amorphous In-Ga-Zn-O (In:Ga:Zn = 5:1:3), O atom (bonded to 1 In and 3 Zn; 3.67 Å from the defect) at an O vacancy (charge +2; the missing O was bonded to 3 In; nearest metals In at 2.3 Å, In at 2.6 Å, In at 2.6 Å, Zn at 2.9 Å and In at 2.9 Å)
functional: LAK on r2SCAN geometries
remark: such values missed their lab check; a learned potential made the glass
quadrupole coupling C_Q of ¹⁷O: 2.85 MHz

cadmium telluride (CdTe) (space group No. 216), (110) antiphase domain boundary with a lateral shift, after in-plane rigid-body translation from the ideal configuration
functional: HSE06 on r2SCAN geometries
remark: not checked against measurements
fault energy: 266 mJ/m²

amorphous In-Ga-Zn-O (In:Ga:Zn = 2:3:1), In atom (neighbours O at 2.09, 2.12, 2.19 and 2.39 Å; nearest metal Zn at 2.77 Å; 1.88 Å from the defect) with the most spin in its sphere at an O vacancy (charge +1; the missing O was bonded to 2 In, 1 Ga and 1 Zn; nearest metals Zn at 1.6 Å, In at 1.9 Å, In at 2.4 Å, Ga at 2.6 Å and Ga at 3.7 Å)
functional: r2SCAN
remark: not checked against measurements; a learned potential made the glass; it may ionize in a larger cell; this method's Ga and In couplings were 30 to 70% too small in two measured radicals; the isotropic part lacks core polarization; this form is never the stable one in HSE06
isotropic ¹¹⁵In hyperfine coupling: 5407 MHz
principal ¹¹⁵In hyperfine value (smallest in size): 5330 MHz
principal ¹¹⁵In hyperfine value (middle in size): 5332 MHz
principal ¹¹⁵In hyperfine value (largest in size): 5560 MHz

Mo(110)-(2×1) with 0.5 ML of O in threefold hollow sites, C atom (bonded to H, 2 C and Co; one of 5 alike) of intact adsorbed CoCp(CO)2, surface coverage 0.89 nm⁻²
functional: r2SCAN on r2SCAN+rVV10 geometries
Bader charge of C (ground state): -0.11 e
Bader charge of C (with the core hole, counting its charge): -1.24 e
adsorbate's gain of Bader electrons with the core hole (which overstates the charge transfer): 0.77
range of the initial-state C 1s shifts over the like atoms (highest less lowest): 0.15 eV

NbN (space group P-6m2), dissolved W, rich limits set by the pure elements or spontaneous vacancies, ignoring other compounds
functional: PBEsol on r2SCAN geometries
remark: the same calculation in r2SCAN missed its lab check
equilibrium activation energy of diffusion by Nb vacancies, from its most stable site (Nb-rich): 6.86 eV
equilibrium activation energy of diffusion by Nb vacancies, from its most stable site (N-rich): 4.20 eV

4-layer stack of InSe in AbbA BccB AbbA BccB stacking, stacking listed bottom to top, anions in uppercase, under an out-of-plane electric field D/ε0, positive pointing up, fixed atomic positions, step = top minus bottom vacuum potential, excluding the drop of the applied field itself
functional: rev-vdW-DF2
remark: not checked against measurements
electrostatic potential step at -2 V/nm: -6021.0 mV
electrostatic potential step at -1 V/nm: -3009.8 mV
electrostatic potential step at -0.4 V/nm: -1208.8 mV
electrostatic potential step at 0 V/nm: -7.7 mV
electrostatic potential step at 0.4 V/nm: 1193.4 mV
electrostatic potential step at 1 V/nm: 2995.8 mV

amorphous In-Ga mixed oxide with a molar In-to-Ga ratio of 1:2, In atom (bonded to 5 O; 3.14 Å from the defect) at an O vacancy holding two H (charge +2; as one H on metal and a hydroxyl; the missing O was bonded to 1 In and 2 Ga; nearest metals Ga at 1.8 Å, In at 2.1 Å, Ga at 2.2 Å, In at 3.3 Å and Ga at 3.6 Å)
functional: r2SCAN
remark: not checked against measurements; a learned potential made the glass; the structure isn't a minimum in HSE06; without the cell's charged background, about 0.2 eV higher per unit of positive charge; with the core hole its sign may differ
initial-state In 1s binding-energy shift (relative to its element's mean in the defect-free film): 0.23 eV
initial-state In 1s binding-energy shift (relative to the same atom without the defect): -0.05 eV

CH3C(C)CC(CH3)CO adsorbate on Ru(10-11)
functional: rev-vdW-DF2
remark: this method missed its lab check
formation energy (against CH4(g), H2O(g) and H2(g)): 4.93 eV

Hf2Si2O5N2 (amorphous), reaction Si-N + HF → Si-F + H-N of one molecule with one Si-N bond, one representative 1.7 Å bond, attacked Si coordinated by 2 O and 2 N, leaving N by 3 Si at 122° and 123° to that bond
functional: rev-vdW-DF2 on r2SCAN+rVV10 geometries
remark: barely checked against measurements; a learned potential made the glass; probably about 0.2 eV too low, to judge by coupled cluster on molecules; the search is unsure in glasses with a metal; the attacked bond doesn't fully break; a higher saddle may lie on the way
transition-state energy (relative to the free gas and the empty glass): 0.98 eV

SiH(NMe2)3 adsorbed on bare rutile SnO2(110), coverage 0.78 per nm², intact
functional: rev-vdW-DF2//r2SCAN+rVV10
remark: not checked against measurements; depends on the slab's thickness; at best metastable, as a reacted form is lower in r2SCAN+rVV10
adsorption energy (negative if bound): -1.99 eV

tungstenite (tungsten disulfide) (space group No. 194), sulfur-site carbon neighboring an interstitial hydrogen atom, 2H polytype, at the measured lattice, charge -1, atom: C with 1 H at 1.09 Å and 3 W at 2.11 Å, part of the defect
functional: r2SCAN
Bader charge of C (ground state): -0.96 e

slab model of the monoclinic ZrO2 (-111) surface (P21/c, free-standing, 8 cation layers), 4 H2O adsorbed on each surface per 44 Å² cell
functional: r2SCAN+rVV10
remark: not checked against measurements; some molecules are loosely bound and turn easily; sensitive to the arrangement of H
mean cation Bader charge in cation layer 1 (counted from the face with the higher vacuum level): 2.68 e
mean cation Bader charge in cation layer 2 (counted from the face with the higher vacuum level): 2.68 e
mean cation Bader charge in cation layer 3 (counted from the face with the higher vacuum level): 2.68 e
mean cation Bader charge in cation layer 4 (counted from the face with the higher vacuum level): 2.68 e
mean cation Bader charge in cation layer 5 (counted from the face with the higher vacuum level): 2.68 e
mean cation Bader charge in cation layer 6 (counted from the face with the higher vacuum level): 2.68 e

product-complex minimum on the gas-phase potential energy surface for CH3CH2OH + Si(O)(OSiH3)3 → CH3CHOH + Si(OH)(OSiH3)3, doublet; second reactant: a molecular model of a non-bridging oxygen, which is an Si-O radical; surface modeled: silica
functional: ωB97M-V//ωB97X-D3(BJ)
remark: not checked against measurements
enthalpy at 298 K relative to the separated reactants: -148.4 kJ/mol

amorphous In-Ga mixed oxide with a molar In-to-Ga ratio of 1:1, O atom (bonded to 3 In; 2.94 Å from the defect) at an O vacancy (charge 0; the missing O was bonded to 2 In and 1 Ga; nearest metals Ga at 1.7 Å, In at 1.9 Å, In at 2.0 Å, Ga at 3.7 Å and In at 3.7 Å)
functional: HSE06 on r2SCAN geometries
remark: such values missed their lab check; a learned potential made the glass; the structure isn't a minimum in HSE06
quadrupole coupling C_Q of ¹⁷O: 4.50 MHz

polar orthorhombic HfO2 (space group 29) with cation-site Ca at 3.12% and compensating O vacancies on 1.56% of the O sublattice, epitaxial constraint: polar phase (001), biaxial strain -3%, orientation of lowest energy for this phase, 1 SQS, Hf31CaO63
functional: r2SCAN+rVV10
volume per cation site: 32.74 Å³
mean in-plane stress (positive if tensile): -5.4 GPa

SnCl4 adsorbed on bare C54-TiSi2(001), coverage 0.64 per nm², intact
functional: r2SCAN+rVV10
remark: not checked against measurements; partly dissociated, with a bond stretched by over 18%; the thin slab distorts; the surface is metastable, as it has a lower form; at best metastable, as a reacted form is lower in r2SCAN+rVV10
adsorption energy (negative if bound): -4.84 eV

nickel monoaluminide (NiAl) (space group No. 221), tensile axis ∥ [100], all other σ_ij = 0
functional: r2SCAN
remark: past the first instability in r2SCAN
distance between the Ni-Ni neighbours that the load stretches most (at 40% tensile strain): 4.005 Å
distance between the Ni-Ni neighbours that the load stretches most (at 42.5% tensile strain): 4.076 Å
distance between the Ni-Ni neighbours that the load stretches most (at 45% tensile strain): 4.148 Å
distance between the Ni-Ni neighbours that the load stretches most (at 47.5% tensile strain): 4.219 Å
distance between the Ni-Ni neighbours that the load stretches most (at 50% tensile strain): 4.291 Å
distance between the Ni-Ni neighbours that the load stretches most (at 52.5% tensile strain): 4.362 Å

amorphous SiO2 with 4.1 OH per nm², etch step (*O)2SiF2 + HCOOH(g) → (*O)SiF2(OCHO) + *OH (HCOOH breaking the Si-O back bond; once the site has reacted with 1 HF), at the Si that starts bonded to F at 1.57, F at 1.58, O at 1.60 and O at 1.61 Å, whose 1.61 Å bond breaks, 1.45 nm² cell
functional: rev-vdW-DF2//r2SCAN+rVV10
remark: not checked against measurements; one patch of a glass that a learned potential made; one site of one small amorphous model; the surface is metastable, as it has a lower form
adsorption energy before reaction (negative if bound): -0.66 eV
reaction energy (from the separated reactants to the product): 0.15 eV
reaction energy (from the separated reactants to the product, at the best site found): -0.28 eV

polycrystalline IrAl (CsCl prototype) BEOL interconnect line with a 1 nm non-conducting liner, trench twice as deep as wide, 295 K, diffuse walls, grain length three times the conductor's width
functional: LAK + a Boltzmann-Landauer line model
remark: not checked against measurements; some of the line model's inputs missed their lab checks; the grain boundaries' resistance may not be converged
resistance per length (12 nm wide trench): 2560 Ω/μm

InCl3 adsorbed at the fluorinated (0001) face of α-Al2O3, 15.3 bridging F per square nanometre, 0.73 intact molecules per nm²
functional: RPBE-D3//r2SCAN+rVV10
remark: not checked against measurements; counts from the monomer, though the vapour can be largely dimers
adsorption energy (negative if bound): -0.40 eV

3C-SiC (space group F-43m), interstitial C, 3C polytype, charge +1, spin 1/2, about D2 symmetry, nucleus: Si with 4 C at 1.88 to 1.90 Å, 3.49 Å from the atom with the most spin, mean of 4 alike
functional: DD-PBE0 on HSE06 geometries
net spin on the atom (in its Voronoi cell): 0.001 electrons

an adlayer of atomic Si on W(110), 1.14 nm² cell
functional: rev-vdW-DF2
remark: lies above a mixture of thinner and denser layers in rev-vdW-DF2
mean formation energy per adsorbate (7.9 per nm², against SiH4(g) and H2(g)): -1.17 eV

sinoite (disilicon dinitride oxide), oxygen divacancy, charge -2, atom: N with 3 Si at 1.70 to 1.76 Å, 2.7 Å from the defect
functional: r2SCAN
remark: the vacancy's electrons may be shared out unevenly
Bader charge of N (ground state): -2.35 e
change in the Bader charge of N (from the perfect crystal): -0.04 e

Mg/Zr co-doped rocksalt GaN with 8.33% Mg and 8.33% Zr on the cation sites, relaxed lattice parameters and positions (zero stress), one Ga40Mg4Zr4N48 SQS, no configurational averaging
functional: r2SCAN+rVV10
volume per cation site: 19.37 Å³

the reaction HCN* → CN* + H* on Al-terminated Al3Ta(110)
functional: rev-vdW-DF2
remark: not checked against measurements
reaction energy (each species adsorbed separately): 0.46 eV

isolated neutral Fe–Lu atom pair, lowest-energy state found, separate α and β spatial orbitals
functional: scalar-relativistic CCSD(T)
remark: unlike r2SCAN's
net number of unpaired spins (0.3 Å apart): 1

gas-phase dissociation HfCl3(OEt)⁺ → HfCl3⁺ + OEt
functional: ωB97M-V//ωB97X-D3(BJ)
remark: not checked against measurements; a structure keeps a stray imaginary mode
dissociation energy at 0 K: 2.79 eV

outward diffusion of C at the Nb(110) surface, 1.6 C atoms/nm², from its most stable site 2.15 to 4.3 Å deep to that up to 2.15 Å deep
functional: r2SCAN+rVV10 + harmonic transition-state theory on rescaled rev-vdW-DF2 geometries and vibrations
log10 of the rate constant in s⁻¹ (200 °C): -5.9
log10 of the rate constant in s⁻¹ (300 °C): -2.6
log10 of the rate constant in s⁻¹ (400 °C): -0.2

β-silicon nitride, silicon-site palladium, total magnetization (μB): 3 for q = -1, 2 for q = -2
functional: HSE06
remark: the spin is unsure; such values missed their lab check
relaxation energy (charge -1, from the geometry of charge -2): 0.71 eV
Huang Rhys factor (charge -1, from the geometry of charge -2): 19
effective phonon energy (charge -1, along the -1/-2 configuration coordinate): 29 meV
relaxation energy (charge -2, from the geometry of charge -1): 0.69 eV
Huang Rhys factor (charge -2, from the geometry of charge -1): 18
effective phonon energy (charge -2, along the -1/-2 configuration coordinate): 29 meV

reaction CH2CH* + O* → C2H2* + OH* on the Rh(211) surface
functional: rev-vdW-DF2
remark: not checked against measurements
reaction energy (each species adsorbed separately): -0.60 eV

gas-phase reaction Hf(NH2)4 → Hf(NH2)3 + NH2
functional: ωB97M-V//PBE0-D3(BJ)
remark: not checked against measurements
bond dissociation enthalpy at 298 K: 444.5 kJ/mol
Gibbs energy of reaction at 298 K and 1 bar: 398 kJ/mol
Gibbs energy of reaction at 500 K and 1 bar: 367 kJ/mol
Gibbs energy of reaction at 700 K and 1 bar: 338 kJ/mol

initial intermediate in aqueous-phase Y–O bond breaking by HF2⁻ in the Y(OH)2(H2O)–OY(OH)2(H2O) cluster model of Y2O3, 3 further explicit waters, etchant at 1 mol/L, a path on which the metal first binds the new group; at this point: with the bond whole and a new group other than water on the metal
functional: ωB97M-V/SMD//B3LYP-D4
Y-O Wiberg bond order (bond to the leaving group): 0.41
intrinsic atomic orbital charge on the central Y: 1.47 e
intrinsic atomic orbital charge on the leaving O: -0.86 e
Y-F Wiberg bond order (new bond): 0.59